rVV10 gives a Cr atom occupying a Mn lattice site in Mn2GeBr6 (C2/m) (1/8 substitution) (remark: doubtful: it relaxed to a cell whose proportions differ from the given one's by over 8%) a M_tot per cell of 39 Bohr magnetons and a largest on-site spin moment of 4.518 Bohr magnetons.
r2SCAN+D3(BJ) gives neutral Xe at an interstitial site in SrAg2Al3 (P6/mmm) (36-atom simulation cell, with respect to the elemental phases) a formation energy of 6.01 eV.